Simulation summary

| crystal | space group | theory | result |
|---|---|---|---|
| monoclinic Mg<sub>7</sub>Ga<sub>8</sub>SnSe<sub>12</sub>S<sub>8</sub> | Pc | HSE06+D3 | bandgap calculated with spin–orbit coupling (SOC) 0.73 eV; density 4.38 g/cc; E<sub>hull</sub> (compound itself excluded from the hull) 34 meV/atom |
| tetragonal LiCu<sub>4</sub>Mg<sub>9</sub>BeAl<sub>5</sub>Te<sub>20</sub> | I-4 | hybrid DFT (HSE06) | bandgap calculated with spin–orbit coupling (SOC) 2.35 eV |
| Ba7CuAl17Se32 | P1 | hybrid DFT (HSE06) | bandgap calculated with spin–orbit coupling (SOC) 2.75 eV |
| tetragonal ordered Li<sub>2</sub>Hg<sub>0.5</sub>Cd<sub>0.5</sub>SnS<sub>4</sub> | P-4 | hybrid DFT (HSE06) | bandgap calculated with spin–orbit coupling (SOC) 2.96 eV |
| triclinic Ba<sub>4</sub>Fe<sub>4</sub>(PO<sub>4</sub>)(SO<sub>4</sub>)<sub>7</sub> | P1 | r2SCAN+U | bandgap calculated with spin–orbit coupling (SOC) 0.44 eV |
| (NH4)8MnO4(IO4)7 | P-4 | HSE06+D3 | bandgap calculated with spin–orbit coupling (SOC) 3.93 eV; density 3.00 g/cc; E<sub>hull</sub> (compound itself excluded from the hull) 372 meV/atom |
| monoclinic Cu<sub>16</sub>Mg<sub>8</sub>RuSi<sub>7</sub>Se<sub>24</sub>S<sub>8</sub> | Cm | r2SCANh | bandgap calculated with spin–orbit coupling (SOC) 1.30 eV; density 4.51 g/cc; E<sub>hull</sub> (compound itself excluded from the hull) 31 meV/atom |
| triclinic Ti<sub>8</sub>OsSi<sub>15</sub>O<sub>48</sub> | P1 | r2SCANh | bandgap calculated with spin–orbit coupling (SOC) 2.01 eV; density 3.48 g/cc; E<sub>hull</sub> (compound itself excluded from the hull) 62 meV/atom |
| triclinic Lu<sub>17</sub>Al<sub>15</sub>O<sub>48</sub> | P-1 | HSEsol | bandgap calculated with spin–orbit coupling (SOC) 7.30 eV; density 8.67 g/cc; E<sub>hull</sub> (compound itself excluded from the hull) 24 meV/atom |
| Al23SnB8N32 | P1 | hybrid DFT (HSE06) | bandgap calculated with spin–orbit coupling (SOC) 1.83 eV |
| CuZn22GaMo8N32 | Cm | r2SCANh | bandgap calculated with spin–orbit coupling (SOC) 2.29 eV; density 6.01 g/cc; E<sub>hull</sub> (compound itself excluded from the hull) 18 meV/atom |
| rhombohedral Pb<sub>16</sub>HgZr<sub>15</sub>O<sub>48</sub> | R3 | hybrid DFT (HSE06) | bandgap calculated with spin–orbit coupling (SOC) 2.37 eV; density 8.10 g/cc; E<sub>hull</sub> (compound itself excluded from the hull) 74 meV/atom |
| triclinic Zr<sub>7</sub>SnO<sub>16</sub> | P-1 | hybrid DFT (HSE06) | bandgap calculated with spin–orbit coupling (SOC) 4.82 eV |
| triclinic K<sub>3</sub>AgMg<sub>4</sub>(AsO<sub>4</sub>)<sub>2</sub>(PO<sub>4</sub>)<sub>2</sub>·4H<sub>2</sub>O | P1 | hybrid DFT (HSE06) | bandgap calculated with spin–orbit coupling (SOC) 4.71 eV; density 3.10 g/cc; E<sub>hull</sub> (compound itself excluded from the hull) 14 meV/atom |
| triclinic Cu<sub>12</sub>Ga<sub>5</sub>Al<sub>7</sub>S<sub>24</sub> | P1 | hybrid DFT (HSE06) | bandgap calculated with spin–orbit coupling (SOC) 2.78 eV |
| monoclinic Cs<sub>3</sub>VMo<sub>2</sub>(SO<sub>4</sub>)<sub>6</sub> | C2/m | r2SCAN+U | bandgap calculated with spin–orbit coupling (SOC) 1.67 eV |
| triclinic La<sub>12</sub>CrMo<sub>11</sub>N<sub>36</sub> | P1 | hybrid DFT (HSE06) | bandgap calculated with spin–orbit coupling (SOC) 2.83 eV |
| cubic BiZn<sub>6</sub>IO<sub>12</sub> | Pa-3 | hybrid DFT (HSE06) | bandgap calculated with spin–orbit coupling (SOC) 2.07 eV |
| monoclinic Tl<sub>9</sub>GaTi<sub>3</sub>O<sub>12</sub> | P2<sub>1</sub> | hybrid DFT (HSE06) | bandgap calculated with spin–orbit coupling (SOC) 2.54 eV |
| Ca7Ta16PoO48 | I-42m | r2SCANh | bandgap calculated with spin–orbit coupling (SOC) 1.90 eV; density 7.38 g/cc; E<sub>hull</sub> (compound itself excluded from the hull) 97 meV/atom |
| monoclinic Cr<sub>3</sub>Ti<sub>2</sub>WO<sub>16</sub> | P2<sub>1</sub>/m | hybrid DFT (HSE06) | bandgap calculated with spin–orbit coupling (SOC) 2.88 eV |
| triclinic Nb<sub>11</sub>Mo<sub>6</sub>ReO<sub>48</sub> | P1 | hybrid DFT (HSE06) | bandgap calculated with spin–orbit coupling (SOC) 1.24 eV; density 4.62 g/cc; E<sub>hull</sub> (compound itself excluded from the hull) 19 meV/atom |
| monoclinic La<sub>12</sub>IrNb<sub>3</sub>O<sub>28</sub> | Pm | hybrid DFT (HSE06) | bandgap calculated with spin–orbit coupling (SOC) 1.42 eV; density 6.52 g/cc; E<sub>hull</sub> (compound itself excluded from the hull) 7 meV/atom |
| monoclinic Y<sub>7</sub>Al<sub>16</sub>NbN<sub>24</sub> | Pm | r2SCANh | bandgap calculated with spin–orbit coupling (SOC) 1.33 eV; density 4.19 g/cc; E<sub>hull</sub> (compound itself excluded from the hull) 140 meV/atom |
| hexagonal Ca<sub>23</sub>PtSb<sub>8</sub>(BO<sub>3</sub>)<sub>8</sub> | P-6m2 | r2SCANh | bandgap calculated with spin–orbit coupling (SOC) 0.62 eV; density 3.68 g/cc; E<sub>hull</sub> (compound itself excluded from the hull) 93 meV/atom |
| triclinic K<sub>24</sub>Bi<sub>7</sub>AuCl<sub>48</sub> | P-1 | HSEsol | bandgap calculated with spin–orbit coupling (SOC) 2.04 eV; density 2.88 g/cc; E<sub>hull</sub> (compound itself excluded from the hull) 13 meV/atom |
| monoclinic Li<sub>17</sub>Zr<sub>9</sub>N<sub>17</sub> | Cm | hybrid DFT (HSE06) | bandgap calculated with spin–orbit coupling (SOC) 1.47 eV |
| Cs8Mg32Sb3As21 | P4mm | hybrid DFT (HSE06) | bandgap calculated with spin–orbit coupling (SOC) 1.67 eV |
| monoclinic Gd<sub>8</sub>Ta<sub>7</sub>ReO<sub>32</sub> | C2 | hybrid DFT (HSE06) | bandgap calculated with spin–orbit coupling (SOC) 2.30 eV |
| monoclinic Lu<sub>12</sub>AuTa<sub>3</sub>O<sub>28</sub> | P2 | r2SCANh | bandgap calculated with spin–orbit coupling (SOC) 2.48 eV; density 9.82 g/cc; E<sub>hull</sub> (compound itself excluded from the hull) 29 meV/atom |
| rhombohedral Zn<sub>8</sub>Al<sub>8</sub>BiAs<sub>7</sub>S<sub>8</sub> | R3m | r2SCANh | bandgap calculated with spin–orbit coupling (SOC) 1.16 eV; density 4.13 g/cc; E<sub>hull</sub> (compound itself excluded from the hull) 31 meV/atom |
| triclinic Rb<sub>10</sub>K<sub>9</sub>In(N<sub>3</sub>)<sub>20</sub> | P1 | hybrid DFT (HSE06) | bandgap calculated with spin–orbit coupling (SOC) 4.41 eV |